With rev-vdW-DF2, we obtain for magnesium replacing one silicon atom in the outermost layer of the (0001) surface of Ti₅Si₃ terminated by silicon and titanium (Mg displaced from the lattice site after relaxation) (remark: not fully relaxed) a Δz of Mg from the topmost clean-surface atoms (positive outward) of 1.04 angstrom, a displacement Δr of Mg from its nominal lattice site of 1.09 angstrom, a nearest-neighbor Mg–Ti distance of 2.95 angstrom, a Mg Bader charge of 0.41 e and a maximum atomic displacement d_max in the host of 0.49 angstrom.